Computed values

Task: estimate the r²SCAN result for Rb6Ta5V5O28 [Cm].
Answer: mass per unit volume 5.66 g/cm^3, ΔE vs. competing phases 20 meV/atom and cohesive energy (E_coh) 6.09 eV per atom

Task: estimate the r²SCAN result for Pd2GaSb [P21/c].
Answer: mass per unit volume 9.38 g/cm^3, ΔE vs. competing phases 33 meV/atom, cohesive energy (E_coh) 3.91 eV per atom and density of states at the Fermi level 0.29 per eV per atom

Task: estimate the r²SCAN result for VW4Ge3 [I4/mcm].
Answer: mass per unit volume 14.16 g/cm^3, ΔE vs. competing phases 145 meV/atom, cohesive energy (E_coh) 5.96 eV per atom and density of states at the Fermi level 0.41 per eV per atom

Task: estimate the r2SCAN+rVV10 result for Tl2LaSb4O12Cl [R-3].
Answer: mass per unit volume 6.41 g/cm^3 and cohesive energy (E_coh) 4.60 eV per atom

Q: What does r²SCAN give for NaCoAl4 [Pmma]?
A: The mass per unit volume is 3.09 g/cm^3, the ΔE vs. competing phases is 104 meV/atom, the cohesive energy (E_coh) is 3.51 eV per atom and the density of states at the Fermi level is 0.49 per eV per atom.

Task: estimate the r²SCAN result for CaMgSe2 [R-3m].
Answer: mass per unit volume 3.97 g/cm^3, ΔE vs. competing phases 27 meV/atom and cohesive energy (E_coh) 4.08 eV per atom

Task: estimate the r²SCAN result for MgCo2Zn [I4/mmm].
Answer: mass per unit volume 6.61 g/cm^3, cohesive energy (E_coh) 3.06 eV per atom and density of states at the Fermi level 0.358 per eV per atom

Q: What does r²SCAN give for Ca3InTe4 [P4/nmm]?
A: The mass per unit volume is 4.82 g/cm^3, the ΔE vs. competing phases is 41 meV/atom, the cohesive energy (E_coh) is 3.74 eV per atom and the density of states at the Fermi level is 0.10 per eV per atom.

Q: What does r2SCAN+rVV10 give for LiPaO3 [R-3]?
A: The mass per unit volume is 6.98 g/cm^3, the ΔE vs. competing phases is 232 meV/atom and the cohesive energy (E_coh) is 6.63 eV per atom.

Task: estimate the r²SCAN result for Ta2Ru3Zn2 [I4/mmm].
Answer: mass per unit volume 12.72 g/cm^3, ΔE vs. competing phases 6 meV/atom, cohesive energy (E_coh) 5.77 eV per atom and density of states at the Fermi level 0.12 per eV per atom

Task: estimate the r²SCAN result for Ru2AlSi2 [I4/mmm].
Answer: mass per unit volume 7.25 g/cm^3, cohesive energy (E_coh) 5.76 eV per atom and density of states at the Fermi level 0.228 per eV per atom

Q: What does r²SCAN give for Zn3BeO4 [I-42m]?
A: The mass per unit volume is 5.42 g/cm^3, the ΔE vs. competing phases is 39 meV/atom and the cohesive energy (E_coh) is 4.38 eV per atom.

Task: estimate the r2SCAN+rVV10 result for ScMoB4 [Pbam].
Answer: mass per unit volume 5.19 g/cm^3, ΔE vs. competing phases 126 meV/atom and cohesive energy (E_coh) 6.55 eV per atom

Task: estimate the r²SCAN result for Gd3O4 [P-3m1].
Answer: mass per unit volume 8.08 g/cm^3, ΔE vs. competing phases 45 meV/atom and cohesive energy (E_coh) 6.85 eV per atom

Task: estimate the r²SCAN result for InAl4P5 [Cmc21].
Answer: mass per unit volume 2.92 g/cm^3, ΔE vs. competing phases 8 meV/atom and cohesive energy (E_coh) 4.03 eV per atom

Q: What does r²SCAN give for inverse perovskite lithium barium fluoride?
A: The mass per unit volume is 5.29 g/cm^3, the ΔE vs. competing phases is -18 meV/atom and the cohesive energy (E_coh) is 5.05 eV per atom.
Experimentally, it has a density of 5.24 g/cm³ (single crystal).

Q: What does r²SCAN give for Mg15Ti16OsO48 [R3]?
A: The mass per unit volume is 4.25 g/cm^3, the ΔE vs. competing phases is 44 meV/atom and the cohesive energy (E_coh) is 6.20 eV per atom.

Q: What does r²SCAN give for WTc2Si [P4/mmm]?
A: The mass per unit volume is 12.13 g/cm^3, the ΔE vs. competing phases is 32 meV/atom, the cohesive energy (E_coh) is 6.58 eV per atom and the density of states at the Fermi level is 0.46 per eV per atom.

Q: What does r²SCAN give for Li2CaMgAl2N4 [P21]?
A: The mass per unit volume is 2.93 g/cm^3, the ΔE vs. competing phases is 38 meV/atom and the cohesive energy (E_coh) is 4.47 eV per atom.

Task: estimate the r²SCAN result for Nd7Sc8ThO24 [Pm].
Answer: mass per unit volume 6.32 g/cm^3, ΔE vs. competing phases 35 meV/atom and density of states at the Fermi level 0.13 per eV per atom

Task: estimate the r²SCAN result for kyawthuite (bismuth antimonate).
Answer: mass per unit volume 8.31 g/cm^3, ΔE vs. competing phases -73 meV/atom and cohesive energy (E_coh) 4.21 eV per atom

Task: estimate the r2SCAN+rVV10 result for Sn2SiS4 [P21/c].
Answer: mass per unit volume 3.75 g/cm^3, ΔE vs. competing phases 12 meV/atom and cohesive energy (E_coh) 4.05 eV per atom
In experiments on Sn2SiS4 (P21/c), the density is 3.869 g/cm³ (monoclinic, X-ray density).

Task: estimate the r²SCAN result for CsAgHfTe3 [Cmcm].
Answer: mass per unit volume 6.54 g/cm^3, ΔE vs. competing phases 49 meV/atom and cohesive energy (E_coh) 3.69 eV per atom

Q: What does r²SCAN give for Tc3Co [Pmmn]?
A: The mass per unit volume is 10.91 g/cm^3, the cohesive energy (E_coh) is 5.79 eV per atom and the density of states at the Fermi level is 0.912 per eV per atom.

Q: What does r²SCAN give for Sm6Ge2RuS14 [P3]?
A: The mass per unit volume is 5.26 g/cm^3 and the ΔE vs. competing phases is 13 meV/atom.

Task: estimate the r2SCAN+rVV10 result for PbO [Aem2].
Answer: mass per unit volume 9.77 g/cm^3, ΔE vs. competing phases 24 meV/atom and cohesive energy (E_coh) 4.22 eV per atom
Experimentally, PbO (phase not stated) has a density of 9.53 g/cm³ (specific gravity; yellow lead oxide, sold as litharge) and a cohesive energy of 661.5 kJ/mol (298 K).

Q: What does r2SCAN+rVV10 give for Be2BPN4 [Pmn21]?
A: The mass per unit volume is 3.34 g/cm^3 and the cohesive energy (E_coh) is 5.82 eV per atom.

Q: What does r²SCAN give for X2-Y2SiO5 [C2/c]?
A: The mass per unit volume is 4.42 g/cm^3, the ΔE vs. competing phases is -36 meV/atom and the cohesive energy (E_coh) is 7.03 eV per atom.
Measurements on it find a density of 4.44 g/cm³ (monoclinic C2/c, single crystal).

Q: What does GGA-PBEsol give for Ni2Ge (dinickel germanide) [P21/m]?
A: The mass per unit volume is 8.94 g/cm^3, the ΔE vs. competing phases is 31 meV/atom and the density of states at the Fermi level is 0.44 per eV per atom.

Task: estimate the r²SCAN result for LaMgSiO4F [C2/c].
Answer: mass per unit volume 4.68 g/cm^3 and cohesive energy (E_coh) 6.33 eV per atom

Task: estimate the r2SCANh result for SrBi12Sc10ZrO36 [P1].
Answer: mass per unit volume 7.37 g/cm^3 and ΔE vs. competing phases 43 meV/atom

Q: What does r2SCAN+rVV10 give for Sr2(CN2)F2 [P-3m1]?
A: The mass per unit volume is 3.62 g/cm^3, the ΔE vs. competing phases is 9 meV/atom and the cohesive energy (E_coh) is 5.69 eV per atom.